DFT results

When MgLiCuZn in F-43m, No. 216 is calculated with HISS, the frequency of the lowest Γ-point optical mode (negative values denote imaginary frequencies) is 91.24 cm^-1.
We ran DFT-HSE06 on Hf2TiTaN in P4/mmm, No. 123 and found that its V/N is 16 Å³/atom.
When NbCuNi6 in Cmmm, No. 65 (at 2 GPa) is calculated with BEEF-vdW, the V/N is 12 Å³/atom.
We ran BEEF-vdW on PdTa2S4Se2 in C2/m and found that its E_f is -0.8 eV/atom.